{"formula": "MgRbSbI6", "sg": "P312", "case": "at 6 GPa", "xc": "optB86b-vdW", "computed band gap [eV]": 2.19}
{"formula": "In2ZnLa3", "sg": "P4/mmm", "case": "biaxial ε_∥ = +2.25%, (001) plane", "xc": "GGA-PBEsol", "computed band gap [eV]": 0.00}